α-cristobalite SiO₂(101) with a single-silanol density of 4.9 nm⁻², reaction O-AlMe2* + AcOH → O-AlMe(OAc)* + CH4 (co-reactant's ligand exchange; following O-H* + AlMe3 → O-AlMe2* + CH4; the grafted Al is bonded to one O and one OH of the surface), periodic cell with a 1.63 nm² cross section by transition-state theory on RPBE//r2SCAN+rVV10 (remark: r2SCAN+rVV10 missed its lab check on barriers) → base-10 logarithm of the forward reaction rate constant (s⁻¹) from the adsorbed complex at 100 °C 9.4, base-10 logarithm of the forward reaction rate constant (s⁻¹) from the adsorbed complex at 200 °C 10.3, base-10 logarithm of the forward reaction rate constant (s⁻¹) from the adsorbed complex at 300 °C 10.9, base-10 logarithm of the forward reaction rate constant (s⁻¹) from the adsorbed complex at 400 °C 11.2
bare (110)-oriented InP substrate, etch step HF(g) → F (on 1 In) + H (on 1 P) (HF splitting its H-F bond, starting over In and P), periodic slab with a lateral area of 1.47 nm² by transition-state theory on r2SCAN+rVV10 (remark: not checked against measurements) → log10 k (k in s⁻¹, reaction from the adsorbed state, 25 °C) 9.9, log10 k (k in s⁻¹, reaction from the adsorbed state, 250 °C) 10.9, log10 k (k in s⁻¹, reaction from the adsorbed state, 600 °C) 11.4
bare monoclinic HfO2(-111), reaction CCTBA → CO* + C11H10Co2O5* (dissociative adsorption), 1.31 nm² cell by transition-state theory on HSE06-D3(BJ)//r2SCAN+rVV10 (remark: r2SCAN+rVV10 missed its lab check on barriers; a higher saddle may lie on the way; a lower path may exist; a more strongly bound state lies off this path) → log10 of the surface reaction rate constant in s⁻¹, starting from the adsorbed state, at 100 °C -13.4, log10 of the surface reaction rate constant in s⁻¹, starting from the adsorbed state, at 200 °C -7.6, log10 of the surface reaction rate constant in s⁻¹, starting from the adsorbed state, at 300 °C -3.8, log10 of the surface reaction rate constant in s⁻¹, starting from the adsorbed state, at 400 °C -1.2
bixbyite Y₂O₃(111) with a bridging hydroxyl coverage of 3.1 OH/nm², reaction O-H* + AlMe3 → O-AlMe2* + CH4 (first ligand exchange), 1.94 nm² slab cell by transition-state theory on HSE06-D3(BJ)//r2SCAN+rVV10 (remark: r2SCAN+rVV10 missed its lab check on barriers; a lower path may exist) → log10 of the surface reaction rate constant in s⁻¹, starting from the adsorbed state, at 100 °C -6.2, log10 of the surface reaction rate constant in s⁻¹, starting from the adsorbed state, at 200 °C -2.2, log10 of the surface reaction rate constant in s⁻¹, starting from the adsorbed state, at 300 °C 0.4, log10 of the surface reaction rate constant in s⁻¹, starting from the adsorbed state, at 400 °C 2.3
β-Si₃N₄(0001) terminated with 6.0 NH₂ and 6.0 NH groups per nm², reaction N-H* + Ga(NMe2)3 → N-Ga(NMe2)2* + HNMe2 (first ligand exchange), periodic cell with a 1.50 nm² cross section by transition-state theory on rev-vdW-DF2//r2SCAN+rVV10 (remark: r2SCAN+rVV10 missed its lab check on barriers; the products lie above the transition state) → base-10 logarithm of the forward reaction rate constant (s⁻¹) from the adsorbed complex at 100 °C 6.7, base-10 logarithm of the forward reaction rate constant (s⁻¹) from the adsorbed complex at 200 °C 8.0, base-10 logarithm of the forward reaction rate constant (s⁻¹) from the adsorbed complex at 300 °C 8.8, base-10 logarithm of the forward reaction rate constant (s⁻¹) from the adsorbed complex at 400 °C 9.4
Si(110) surface with its remaining dangling bonds terminated by H, reaction CH3* + H* → CH4(g) (recombinative desorption) at two top atoms that face each other across a trough (Ge-CH3 and Ge-H), 1.25 nm² slab cell by transition-state theory on HSE06-D3(BJ)//r2SCAN+rVV10 (remark: r2SCAN+rVV10 missed its lab check on barriers; a state with two lone dangling bonds may have a lower, spin-polarized form) → log10(k/s⁻¹) from the start of the reaction path at 400 °C -4.9, log10(k/s⁻¹) from the start of the reaction path at 600 °C -0.8, log10(k/s⁻¹) from the start of the reaction path at 800 °C 1.8, log10(k/s⁻¹) from the start of the reaction path at 1000 °C 3.6
amorphous InGaZnO₄ with 6.9 × 10¹⁴ OH groups/cm², reaction OH* + NH3 → NH2* + H2O (surface group's replacement), periodic cell with a 1.16 nm² cross section by transition-state theory on rev-vdW-DF2//r2SCAN+rVV10 (remark: not checked against measurements; a higher saddle may lie on the way; one patch of a glass that a learned potential made; the barrier may be largely the molecule's release from another site; the products lie above the transition state) → base-10 logarithm of the forward reaction rate constant (s⁻¹) from the adsorbed complex at 400 °C 6.4
hydroxylated α-Al₂O₃(0001) slab carrying 15.3 bridging OH groups per square nanometre, reaction O-H* + TaF5 → O-TaF4* + HF (first ligand exchange), periodic cell with a 1.37 nm² cross section by transition-state theory on rev-vdW-DF2//r2SCAN+rVV10 (remark: r2SCAN+rVV10 missed its lab check on barriers) → base-10 logarithm of the forward reaction rate constant (s⁻¹) from the adsorbed complex at 100 °C 2.5, base-10 logarithm of the forward reaction rate constant (s⁻¹) from the adsorbed complex at 200 °C 4.3, base-10 logarithm of the forward reaction rate constant (s⁻¹) from the adsorbed complex at 300 °C 5.5, base-10 logarithm of the forward reaction rate constant (s⁻¹) from the adsorbed complex at 400 °C 6.3
hydroxylated (110) face of rutile SnO₂ with 4.7 terminal OH and 4.7 bridging OH per nm², reaction O-H* + ZnMe2 → O-ZnMe* + CH4 (first ligand exchange), 1.29 nm² slab cell by transition-state theory on rev-vdW-DF2//r2SCAN+rVV10 (remark: r2SCAN+rVV10 missed its lab check on barriers; sensitive to the slab's thickness) → log10 of the surface reaction rate constant in s⁻¹, starting from the adsorbed state, at 300 °C 9.4, log10 of the surface reaction rate constant in s⁻¹, starting from the adsorbed state, at 400 °C 9.8
H-covered InN(000-1), reaction Ga(C2H5)3(g) + H* → Ga(C2H5)2* + C2H6(g) (exchange with a surface group; the molecule's C atom bonds to the surface group's H atom, and the rest of the molecule stays on the surface) at a surface N atom, H on three top atoms in four, 1.30 nm² cell by transition-state theory on rev-vdW-DF2//r2SCAN+rVV10 (remark: not checked against measurements) → log10 of the surface reaction rate constant in s⁻¹, starting from the adsorbed state, at 400 °C 4.4, log10 of the surface reaction rate constant in s⁻¹, starting from the adsorbed state, at 550 °C 6.0, log10 of the surface reaction rate constant in s⁻¹, starting from the adsorbed state, at 700 °C 7.2
otherwise clean Si(001)-2×1, reaction NH2* → NH* + H* (decomposition of an adsorbed fragment; the group's H moves to a surface Si atom that is two bonds from its site, and its N atom bonds to a surface Si atom that is bonded to its site) at the two atoms of one dimer (Si-NH2 and Si-H), 2.36 nm² cell by transition-state theory on rev-vdW-DF2//r2SCAN+rVV10 (remark: r2SCAN+rVV10 missed its lab check on barriers; a spin crossing wasn't calculated; its electronic state is in doubt) → common logarithm of the reaction rate constant over the barrier (s⁻¹) at T = 400 °C -0.9, common logarithm of the reaction rate constant over the barrier (s⁻¹) at T = 600 °C 2.2, common logarithm of the reaction rate constant over the barrier (s⁻¹) at T = 800 °C 4.2, common logarithm of the reaction rate constant over the barrier (s⁻¹) at T = 1000 °C 5.6
(111)-oriented germanium in which every top surface atom carries one H atom, etch step (*Ge)GeF3 → *GeF + GeF2(g) (GeF2 leaving; once the site has reacted with 2 HF), periodic slab with a lateral area of 1.25 nm² by transition-state theory on rev-vdW-DF2//r2SCAN+rVV10 (remark: r2SCAN+rVV10 missed its lab check on barriers) → decadic logarithm of the rate coefficient in s⁻¹ for passage over the barrier at 25 °C 2.4, decadic logarithm of the rate coefficient in s⁻¹ for passage over the barrier at 250 °C 7.3, decadic logarithm of the rate coefficient in s⁻¹ for passage over the barrier at 600 °C 9.9
bare Pt(111), reaction CoCp(CO)2 → Co(C5H5)(CO)* + CO* (dissociative adsorption), 1.07 nm² cell by transition-state theory on rev-vdW-DF2//r2SCAN+rVV10 (remark: r2SCAN+rVV10 missed its lab check on barriers; a structure isn't fully relaxed; its electronic state is in doubt) → log10 of the surface reaction rate constant in s⁻¹, starting from the adsorbed state, at 100 °C 8.1, log10 of the surface reaction rate constant in s⁻¹, starting from the adsorbed state, at 200 °C 9.1, log10 of the surface reaction rate constant in s⁻¹, starting from the adsorbed state, at 300 °C 9.8, log10 of the surface reaction rate constant in s⁻¹, starting from the adsorbed state, at 400 °C 10.3
clean arsenic-terminated silicon (001) surface, 2×1, reaction Ga (adatom) + As (top layer) → Ga (top layer) + As (adatom) (an adatom's exchange into the top layer), 2.36 nm² slab cell by transition-state theory on r2SCAN+rVV10 (remark: not checked against measurements) → common logarithm of the reaction rate constant over the barrier (s⁻¹) at T = 400 °C 1.0, common logarithm of the reaction rate constant over the barrier (s⁻¹) at T = 600 °C 3.7, common logarithm of the reaction rate constant over the barrier (s⁻¹) at T = 800 °C 5.4, common logarithm of the reaction rate constant over the barrier (s⁻¹) at T = 1000 °C 6.5
a-Si₂N₂O (1.7 NH₂ nm⁻², 3.4 OH nm⁻², 3.4 NH nm⁻²), etch step (*NH)2(*O)SiF + HF(g) + NH3(g) → (*NH)2SiF2 + *OH + NH3(g) (HF breaking the Si-O back bond, with NH3 as the proton's relay), at the Si initially coordinated to one F (1.59 Å), one O (1.64 Å) and two N (1.69, 1.71 Å), cleavage of its 1.64 Å bond, 1.18 nm² surface cell by transition-state theory on rev-vdW-DF2//r2SCAN+rVV10 (remark: r2SCAN+rVV10 missed its lab check on barriers; a proton is already shared or passed in the adsorbed state; its edge-sharing tetrahedra may be unusually reactive; one patch of a glass that a learned potential made; one site of one small amorphous model; the surface is metastable, as it has a lower form) → log10 k (k in s⁻¹, reaction from the adsorbed state, 25 °C) -9.4, log10 k (k in s⁻¹, reaction from the adsorbed state, 250 °C) -0.3, log10 k (k in s⁻¹, reaction from the adsorbed state, 600 °C) 4.5
fluorinated β-Ga₂O₃(010) with 2.9 terminal and 8.7 bridging F per nm², etch step *GaF2 + *O + HF(g) + H2O(g) → *GaF2-F + *O-H + H2O(g) (HF splitting its H-F bond over GaF2 and O, with H2O as the proton's relay), at a site with one Ga that starts bonded to F at 1.75, F at 1.99, O at 1.87, O at 1.87 and O at 2.05 Å, 1.37 nm² cell by transition-state theory on HSE06-D3(BJ)//r2SCAN+rVV10 (remark: not checked against measurements; a barrierless path may exist; a higher saddle may lie on the way; the products lie above the transition state; the surface is metastable, as it has a lower form) → log10 k (k in s⁻¹, reaction from the adsorbed state, 25 °C) -9.6, log10 k (k in s⁻¹, reaction from the adsorbed state, 250 °C) 0.1, log10 k (k in s⁻¹, reaction from the adsorbed state, 600 °C) 5.3